Computed values

Cd<sub>4</sub>MnPd<sub>5</sub> [#123], opposite spins on successive (100) layers by PBEsol -> theoretical density 10.74 g cm⁻³, average nearest-neighbor distance ⟨d<sub>NN</sub>⟩ 2.755 Å
MnCo<sub>3</sub>Ga<sub>2</sub> [#164] by PBEsol+DMFT -> highest long-lived on-site d-electron moment in the paramagnetic (PM) phase 3.369 μB, largest instantaneous d-shell moment m<sub>inst</sub> 3.565 μB
Ir<sub>7</sub>Ge [#225] by PBEsol -> cell volume per atom 14.1 Å3/atom
RbDyO<sub>2</sub> [#166] by PBEsol -> net magnetization 1.25 Bohr magnetons per atom
B<sub>3</sub>N<sub>2</sub>P [#42] by rev-vdW-DF2 -> cell volume per atom 11.4 Å3/atom
Pb<sub>2</sub>TiSnO<sub>6</sub> [#225] by HSEsol -> computed band gap 3.68 eV
H<sub>6</sub>VO<sub>3</sub>F<sub>3</sub> [#160], at p = 6 GPa by v2-sregTM -> computed band gap 1.15 eV
Mo<sub>2</sub>Re<sub>2</sub>S<sub>5</sub>TeSe<sub>2</sub> [#6], uniaxial strain ∥ [100]: +0.5% by LDA -> average DOS within approximately ±0.4 eV of the Fermi level 0.437 states/eV per atom
WCrFe [Imma] by MS-B86bl -> cell volume per atom 12.2 Å3/atom
beryllium ferrite [#62] by PBE+U -> E<sub>form</sub> -2.10 eV per atom
Li<sub>2</sub>CdTe<sub>2</sub> [#11] by r²SCAN -> a 4.541 Å, cell length b 4.510 Å, length of lattice vector c 13.45 Å, theoretical density 4.601 g cm⁻³, average nearest-neighbor distance ⟨d<sub>NN</sub>⟩ 2.835 Å, β (conventional cell) 91.97 deg
Sb4SeSTe4 [Pm] by HSE06+D3 -> computed band gap 0.46 eV
TiIr<sub>7</sub> [#225] by MS2 (remark: doubtful: it includes the strain energy of another functional's geometry) -> E<sub>form</sub> -0.36 eV per atom
Hf<sub>2</sub>ZrTiO<sub>8</sub> [#12], +1% biaxial strain parallel to (001) by MACE-MPA-0 (machine-learned potential) -> cell volume per atom 12.4 Å3/atom
In2Al3As4P [I-4m2] by r²SCAN -> average electron effective mass 0.12 m_e
C<sub>6</sub>H<sub>8</sub>As<sub>2</sub> [#14] by r²SCAN -> computed lowest direct bandgap 1.186 eV
Sr<sub>2</sub>LuSbO<sub>6</sub> [#12] by AM05 (remark: doubtful) -> harmonic average of the effective mass of holes over crystal directions 1.443 m_e
TiW2Cu [P4mm] by r²SCAN -> cell volume per atom 15.0 Å3/atom
TlInF<sub>6</sub> [#148], keeping the TlGaF<sub>6</sub> lattice by r²SCAN -> G<sub>VRH</sub> 18.65 GPa, modulus of elasticity (Hill average) 51.32 GPa, C<sub>11</sub> 93.47 GPa, C<sub>12</sub> 51.81 GPa, C<sub>13</sub> 63.13 GPa
C<sub>12</sub>Cl<sub>8</sub>N<sub>4</sub>S<sub>2</sub> [#12] by PET-OMAD-S+D3(BJ) (machine-learned potential) -> cell volume per atom 16.0 Å3/atom
Au<sub>2</sub>InPd<sub>7</sub>Sn<sub>2</sub> [#8], at p = 20 GPa by PBEsol -> average DOS within approximately ±0.4 eV of the Fermi level 0.381 states/eV per atom
C<sub>7</sub>H<sub>4</sub>BrNO [#4], at p = 2 GPa by evGW0@r2SCAN -> computed band gap 5.05 eV
C6Cl2N2S4 [P21/c] by DD-r2SCANH -> computed band gap 1.75 eV
La<sub>6</sub>Mn<sub>2</sub>InGaS<sub>14</sub> [#143], opposite spins on successive (0001) layers by HISS -> computed lowest direct bandgap 3.744 eV, largest single-site spin moment (m<sub>max</sub>) 4.545 μB, total energy relative to the ferromagnetically initialized calculation -52.27 meV per Mn atom